La6Te4SO in #12, pressure: 8 GPa by PET-MAD-S 1.6 (machine-learned potential) -> V/N 26.6 Å³ per atom